With optB88-vdW//rev-vdW-DF2, we obtain for Rh(PF₃) adsorbed on a MnP-type RhSi(011) slab (axes b < a < c), Si-terminated and precovered with 15.2 Si per nm² (A = 1.58 nm²) (remark: the same calculation in rev-vdW-DF2 missed its lab check on clean surfaces) an E_form using solid Rh and HF, PH₃ and H₂ gases as references of -3.89 eV and an E_ads − E_ads(clean surface), positive if weaker of -1.14 eV.
With DFT-r2SCAN, we obtain for interstitial H near the interfaces of the Si(001)/SiO₂/HfO₂ stack (2.8 Å into the amorphous SiO2 from interface 3, the second interface of SiO2 with HfO2, bonded to 1 O at charge +1, bonded to 1 Hf at charge -1, Fermi level at the VBM of Si, against H2 molecules) (remark: one site in one model; not checked against measurements) a ΔE_f, charge state +1 of 0.24 eV and a ΔE_f, charge state -1 of 0.99 eV.
With DFT-HSE06, we obtain for interstitial H near the SiO₂/Ge(001) interface (5.6 Å into the amorphous SiO2 from interface 2, bonded to 1 O at charge +1, bonded to 1 Si at charge -1, Fermi level at the VBM of Ge, against H2 molecules) (remark: one site in one model; its depth differs with its charge; not checked against measurements) a ΔE_f, charge state +1 of 0.44 eV.
With DFT-HSE06, we obtain for one added water molecule, intact or split into two hydroxyls, in amorphous In-Ga oxide (In:Ga = 3:1) (mean over sites at the edges of voids, E_F at the conduction-band minimum, relative to water vapour) (remark: a learned potential made the glass; not checked against measurements, and a related check on crystals missed; without dispersion) a defect formation energy in charge state 0, molecular (undissociated) form of -0.22 eV.
Calculations on O vacancy in the vicinity of the a-SiO₂/a-ZrO₂ interface (2.0 Å into the amorphous ZrO₂ from interface 2, site bonded to 3 Zr, E_F at the VBM of amorphous ZrO₂, vs. O₂ molecules) with HISS (remark: one site in one model; not checked against measurements) yield a ΔE_f, charge state 0 of 6.16 eV.
With rev-vdW-DF2, we obtain for the CH₂C adsorbate on Ir(100) (remark: this method missed its lab check) a formation energy relative to CH₄(g) and H₂(g) of 1.34 eV.
Calculations on near-interface La_Si in SiO₂/4H-SiC (polar faces) (3.0 Å into the amorphous SiO2 from interface 2, the C face, (000-1), of 4H-SiC against SiO2, at a site bonded to 1 C + 3 O, Fermi level at the VBM of 4H-SiC, against double hcp La and Si) with DFT-r2SCAN (remark: one site in one model; includes a wider rearrangement of the stack; not checked against measurements) yield a ΔE_f, charge state -1 of 2.80 eV.
With HISS, we obtain for a silicon monovacancy near the interface of Al₂O₃ with the (001) face of silicon (0.4 Å into the Si from interface 2, the lower (001) face of Si against Al2O3, at a site bonded to 2 O + 2 Si, Fermi level at the VBM of Si, against Si) (remark: one site in one model; includes a wider rearrangement of the stack; its rebonding leaves an atom further out short of a bond; not converged with the cell's size; not checked against measurements) a ΔE_f, charge state +2 of 3.79 eV.
Calculations on Hf-site Ga near the a-HfO₂/a-InGa₃Zn₂O₈ interface (0.8 Å into the amorphous HfO2 from interface 2, at a site bonded to 6 O, Fermi level at the VBM of amorphous InGa3Zn2O8, against α-Ga and hcp Hf) with DFT-r2SCAN (remark: one site in one model; not checked against measurements) yield a ΔE_f, charge state +1 of 6.31 eV and a ΔE_f, charge state -1 of 6.90 eV.
With DFT-r2SCAN, we obtain for H interstitial in the interfacial region of amorphous Al₂O₃ on the (2̄01) surface of β-Ga₂O₃ (4.3 Å into the β-Ga2O3 from interface 1, bonded to 1 O at charge +1, bonded to 2 Ga at charge -1, Fermi level at the VBM of β-Ga2O3, against H2 molecules) (remark: one site in one model; not checked against measurements) a ΔE_f, charge state +1 of -2.12 eV and a ΔE_f, charge state -1 of 4.75 eV.
With DFT-r2SCAN, we obtain for an O vacancy near the interface of ZrO₂/SiO₂ on the Si(001) substrate (2.3 Å into the amorphous SiO2 from interface 3, the second interface of SiO2 with ZrO2, at a site bonded to 2 Si, Fermi level at the VBM of Si, against O2 molecules) (remark: one site in one model; not checked against measurements) a ΔE_f, charge state 0 of 5.77 eV.
Calculations on CH₃C(CH₂)(CH₃)N(ads) on TaSi₂(101̄2) with Si termination and a precoverage of 15.7 Si/nm² (A = 1.53 nm²) with r²SCAN+rVV10//rev-vdW-DF2 (remark: the same calculation in rev-vdW-DF2 missed its lab check on clean surfaces; the layer rearranges into a lower form than its reference; the layer has a lower arrangement that the search missed; the layer is metastable) yield a formation energy w.r.t. CH₄(g) + NH₃(g) + H₂(g) of 1.76 eV.
With r²SCAN+rVV10//rev-vdW-DF2, we obtain for SiH₃ on Br/Mo(321) at an Br precoverage of 7.2 atoms/nm² (A = 1.11 nm²) (remark: the same calculation in rev-vdW-DF2 missed its lab check on clean surfaces; an adsorbed state may be short-lived) a formation energy relative to SiH₄(g) and H₂(g) of -1.68 eV and an E_ads − E_ads(clean surface), positive if weaker of 1.05 eV.
Calculations on Al(C2H5)2 adsorbed on Al/Cu-terminated η2-CuAl(001) (axes b < c < a) with RPBE//rev-vdW-DF2 (remark: the same calculation in rev-vdW-DF2 missed its lab check) yield a formation energy referenced to solid Al and gas-phase CH₄ and H₂ of 3.07 eV.
With RPBE//rev-vdW-DF2, we obtain for Ru(PF₃)₃ adsorbed on the Al/Ru-terminated RuAl(110) surface (remark: the same calculation in rev-vdW-DF2 missed its lab check) an E_form using solid Ru and HF, PH₃ and H₂ gases as references of -4.70 eV.
Calculations on CH₂C(C)CH₂ on the Al-terminated (100) surface of NiAl with RPBE//rev-vdW-DF2 (remark: the same calculation in rev-vdW-DF2 missed its lab check) yield a formation energy relative to CH₄(g) and H₂(g) of 4.31 eV.
With DFT-r2SCAN, we obtain for O_i near the HfO₂/GaN(0001) interface (5.4 Å into the GaN from interface 2, the N face, (000-1), of GaN against HfO2, bonded to 4 Ga at charge +2, bonded to 2 Ga + 1 N at charge 0, Fermi level at the VBM of GaN, against O2 molecules) (remark: one site in one model; includes a wider rearrangement of the stack; the defect moves or rebonds away from this site; not checked against measurements) a ΔE_f, charge state +2 of -0.23 eV and a ΔE_f, charge state +1 of 0.77 eV.
Calculations on the Cl dopant at the O site of amorphous Ga-Zn-O with cation ratio Ga:Zn = 1:2 (averaged over sites, Fermi level at E_C, chemical potentials from ½Cl₂ and ½O₂) with DFT-r2SCAN (remark: a learned potential made the glass; not checked against measurements) yield a ΔE_f (charge +1) of 1.50 eV.
With DFT-r2SCAN, we obtain for F on O's site in amorphous In-Zn oxide (In:Zn = 1:5) (at an O site originally bonded to Zn at 1.96 Å, Zn at 1.99 Å, Zn at 2.01 Å, Zn at 2.09 Å, Fermi level at the conduction band minimum, against ½F2 and ½O2) (remark: a learned potential made the glass; not checked against measurements; one site in one model; includes a lasting rearrangement of the glass) a ΔE_f (charge +1) of -2.05 eV.
With RPBE//rev-vdW-DF2, we obtain for Al(CH3CH(CH2)CH3)(dmap) adsorbed on Al/Cu-terminated θ-CuAl2(101) (dmap: 1-dimethylamino-2-propoxide) (remark: the same calculation in rev-vdW-DF2 missed its lab check) a formation energy referenced to solid Al and gas-phase CH₄, H₂O, NH₃ and H₂ of 7.42 eV.
With HISS, we obtain for a Ge vacancy near the interface of SiO2 on Si0.5Ge0.5(001) strained to Si (6.4 Å into the Si0.5Ge0.5 from interface 1, at a site bonded to 2 Ge + 2 Si, Fermi level at the VBM of Si0.5Ge0.5, against Ge) (remark: one site in one model; a nearby site is lower; a lower state of another sort isn't counted; not checked against measurements) a ΔE_f, charge state +1 of 4.25 eV, a ΔE_f, charge state 0 of 4.11 eV, a ΔE_f, charge state -1 of 4.51 eV and a ΔE_f, charge state -2 of 5.30 eV.
With optB88-vdW//rev-vdW-DF2, we obtain for SiHF adsorbed on Pt(111) (remark: the same calculation in rev-vdW-DF2 missed its lab check) a formation energy w.r.t. HF(g) + SiH₄(g) + H₂(g) of -3.11 eV.
Calculations on COH/ZrSi₂(021) (c < a < b setting, Si-terminated) with optB88-vdW//rev-vdW-DF2 (remark: the same calculation in rev-vdW-DF2 missed its lab check) yield a formation energy w.r.t. CH₄(g) + H₂O(g) + H₂(g) of 1.91 eV.
With RPBE//rev-vdW-DF2, we obtain for SiFN(CH₃)₂ adsorbed on the Si/Ti-terminated Ti₅Si₃(0001) surface (remark: the same calculation in rev-vdW-DF2 missed its lab check; the program warned about an electronic state) a formation energy w.r.t. CH₄(g), NH₃(g), SiH₄(g), HF(g) and H₂(g) of -0.08 eV.